substitutional Rh on the Zr site in amorphous ZrB2, mean across local environments, one per site
functional: RPBE on r2SCAN geometries
remark: not checked against measurements; a learned potential made the glass
formation energy of the substitutional atom, bulk Rh and Zr references: 1.22 eV

gaseous HfF3, name: hafnium trifluoride
functional: ωB97X-D3(BJ)
center-to-ligand Hf-F separation: 1.911 Å
F–Hf–F interatomic angle: 120 degrees

N2H4 on H-terminated Si(111), all top-layer Si dangling bonds capped by H, molecular adsorption, coverage 0.87 nm⁻²
functional: RPBE-D3//r2SCAN+rVV10
remark: not checked against measurements
E_ads (negative for stable adsorption): -0.20 eV

Sc-doped anatase TiO2 (3 Sc substituting for Ti and 1 interstitial Sc per 12 formula units), lowest-energy config. found, stress σ = 0, s.g. P1
functional: r2SCAN+rVV10
remark: not checked against measurements
average Ti bond length: 1.935 Å
shortest Ti bond length: 1.819 Å
Ti effective coordination number: 5.4
largest Ti displacement magnitude u_max from ideal positions: 0.28 Å
average Sc bond length: 2.073 Å
shortest Sc bond length: 1.981 Å

chlorine at the (110) twist boundary (Σ3) of bcc molybdenum, occupying Mo lattice sites, 2.37 solutes per nm²
functional: r2SCAN
remark: the solute changed the boundary's structure
closest Cl-Mo approach: 2.39 Å
Bader-analysis charge state of the chlorine solute (negative = electrons gained): -0.81 e
Δδn (normal expansion, relative to clean GB): 0.01 Å

a-InGaZnO4 at a low density of 5.53 g/cm³, In atom (with a share of the trapped electrons; neighbours O at 2.14, 2.21, 2.24 and 2.36 Å; nearest metal Ga at 2.80 Å; 1.82 Å from the defect) at an O vacancy (charge 0; the missing O was bonded to 1 In, 1 Ga and 1 Zn; nearest metals Ga at 1.6 Å, In at 1.8 Å, Zn at 1.9 Å, Zn at 3.1 Å and Zn at 3.1 Å)
functional: HSE06 on r2SCAN geometries
remark: such values missed their lab check, which had only other elements; a learned potential made the glass; includes a lasting rearrangement of the glass
¹¹⁵In quadrupole coupling C_Q (eQV_zz/h): -213 MHz
quadrupolar asymmetry: 0.36

CHC(ads) on F-precovered Ru(0001) with an F areal density of 11.8 × 10^14 cm⁻², simulation cell of 1.02 nm² in the surface plane
functional: r2SCAN+rVV10//rev-vdW-DF2
remark: the same calculation in rev-vdW-DF2 missed its lab check on clean surfaces
ΔE_form (ref. CH4(g) and H2(g)): 4.07 eV
adsorption energy difference from the bare surface (positive if weaker): 2.08 eV

β-Si3N4, B_Si, charge -1, defect conc. 1E20 cm-3, w/o free-carrier scattering
functional: r2SCAN + T-matrix and Boltzmann transport
remark: this method missed its lab check on dopants that give free carriers; the defect's scattering is probably a little low; this method makes the pure crystal's conductivity far too high
avg. phonon-defect scattering rate (ΔIFC only, f = 2 THz): 0.041 ns⁻¹
avg. phonon-defect scattering rate (ΔIFC only, f = 3 THz): 0.38 ns⁻¹
avg. phonon-defect scattering rate (ΔIFC only, f = 4 THz): 0.67 ns⁻¹
avg. phonon-defect scattering rate (ΔIFC only, f = 6 THz): 4.3 ns⁻¹
avg. phonon-defect scattering rate (ΔIFC only, f = 8 THz): 19 ns⁻¹
avg. phonon-defect scattering rate (ΔIFC only, f = 12 THz): 43 ns⁻¹

a free-standing (100) film of 2 cation layers cut from non-polar orthorhombic (Pbcn) HfO2, indexed on a 4.9 × 5.7 × 5.2 Å cell, bare
functional: HSE06 on r2SCAN+rVV10 geometries
remark: not checked against measurements; the film left that phase as it relaxed, and what it became depends on the search; the k-mesh can miss a band edge
ionisation energy (mean of both faces): 7.30 eV
EA (average of both surfaces): 1.80 eV
calculated bandgap (counting any surface states): 5.49 eV

gas-phase dissociative electron attachment e⁻ + AlH(NMe2)2 → Al(NMe2)2⁻ + H
functional: ωB97M-V//ωB97X-D3(BJ)
remark: not checked against measurements
0 K thermochemical limit for the reaction: 2.53 eV

gaseous PHCl, name: chlorohydridophosphorus
functional: r2SCAN-D4//ωB97X-D3(BJ)
remark: not checked against measurements
ionisation energy (vertical): 9.36 eV
IP_ad: 9.27 eV
vertical electron affinity: 1.14 eV
adiabatic electron affinity (AEA): 1.30 eV
vertical detachment energy (VDE) of the anion: 1.40 eV

B- and P-doped silica glass with B:P:Si = 3:2:14 (simulated as Si28B6P4O75), reaction Si-O + H2 → Si-H + H-O of one molecule with one Si-O bond, single 1.61 Å bond picked for low TS energy, attacked Si 4-fold coordinated by O, leaving O 2-fold coordinated by Si, bond angle at that O 149°
functional: transition-state theory on r2SCAN+rVV10
remark: not checked against measurements; the glass is a bond-switching model; other bonds change too; may be several orders of magnitude too high; no tunnelling or back reaction
log₁₀ k (k in s⁻¹, from the reactant complex, 25 °C): -16.0
log10 of the reaction rate per bond in s⁻¹ at 25 °C, in equilibrium with the gas at 1 bar: -25.0

isolated neutral N–Hf atom pair, zero of energy at infinitely separated atoms, lowest electronic state obtained
functional: scalar-relativistic PBE0
remark: not checked against measurements
pair potential V(r) at r = 0.5 Å: 750.8 eV
pair potential V(r) at r = 0.6 Å: 413.3 eV
pair potential V(r) at r = 0.7 Å: 231.9 eV

amorphous In-Zn mixed oxide with a molar In-to-Zn ratio of 1:1, 19 non-hydroxyl O atoms (those within 4 Å of the defect) at an O vacancy holding two H (charge +2; as one H on metal and a hydroxyl; the missing O was bonded to 3 In and 1 Zn; nearest metals Zn at 1.9 Å, In at 2.2 Å, In at 2.2 Å, In at 2.7 Å and Zn at 3.3 Å)
functional: r2SCAN
remark: not checked against measurements; a learned potential made the glass; the structure isn't a minimum in HSE06; without the cell's charged background, about 0.2 eV higher per unit of positive charge
average initial-state O 1s core-level binding energy shift relative to the same atoms in the defect-free structure: 0.17 eV

monoclinic (P21/c) Hf0.5Zr0.5O2 with La on 6.25% and Si on 3.12% of cation sites and compensating vacancies on 1.56% of O sites, cell and ions relaxed to zero stress, single Zr15Hf14La2SiO63 SQS cell
functional: r2SCAN+rVV10
remark: not checked against measurements
short lattice constant of the pseudocubic cell: 5.172 Å
second-longest pseudocubic lattice parameter: 5.184 Å
longest pseudocubic lattice parameter: 5.355 Å

gas-phase reaction e + W(CO)5(NH3) → NH3⁺ + W(CO)5 + 2e
functional: r2SCAN-D4//ωB97X-D3(BJ)
remark: not checked against measurements
0 K thermochemical limit for the reaction: 11.38 eV